Sm3Lu3MoTe2 in Amm2 / r2SCAN / formation energy -0.65 eV/atom
Hg3ZnSe4 in I-42m, No. 121 / r2SCAN+rVV10 / formation energy -0.37 eV/atom
InU2Se6 in Immm / r2SCAN / formation energy -1.14 eV/atom
Sr2CdWO6 in R-3, No. 148 / r2SCAN / formation energy -2.62 eV/atom
Mo2RuB2 in P4/mbm, No. 127 / r2SCAN / formation energy -0.33 eV/atom
Ag3Ti2F14 in P-1, No. 2 / r2SCAN+U / formation energy -2.49 eV/atom
Ta2SiO7 in P21 / PBE / formation energy -2.81 eV/atom
AgMgF5 in P21/m, No. 11 / r2SCAN / formation energy -2.24 eV/atom
AgCd in P-62m, No. 189 / r2SCAN / formation energy -0.04 eV/atom [measured: AgCd (Pm-3m): formation enthalpy -10.9 kJ/mol, or -0.0565 eV/atom (298 K)]
Er4Rh7Sn6 in Im-3m, No. 229 / PBE / formation energy -0.80 eV/atom
NaSbS2 in P21/c, No. 14 / r2SCAN+rVV10 / formation energy -0.81 eV/atom
LiVSi2O6 clinopyroxene in C2/c, No. 15 / r2SCANh / formation energy -2.93 eV/atom
NaUOsO6 in P-31c, No. 163 / r2SCAN / formation energy -2.20 eV/atom
RaThBr6 in C2/c, No. 15 / r2SCAN / formation energy -2.16 eV/atom
(PHF2)(HPOF2) in P-1, No. 2 / r2SCAN+rVV10 / formation energy -1.80 eV/atom
marcasite-type RuAs2 / r2SCAN / formation energy -0.45 eV/atom
Ti2OsIr5B in P4/nmm / PBE / formation energy -0.65 eV/atom
LuPd2Ge in Pnma, No. 62 / r2SCAN / formation energy -0.91 eV/atom
MnFeIr4 in Pmmm / r2SCAN / formation energy -0.13 eV/atom
Ni6GaSe2 in I4mm, No. 107 / r2SCAN / formation energy -0.27 eV/atom
Th3GaN in Pm-3m, No. 221 / r2SCAN / formation energy -0.79 eV/atom
Mn3V2O8 in C2/m, No. 12 / r2SCAN / formation energy -2.32 eV/atom
buetschliite-type K2Mn(SeO3)2 / PBE / formation energy -1.30 eV/atom
Na2Ni3RuO8 in P-1 / r2SCAN+U / formation energy -1.26 eV/atom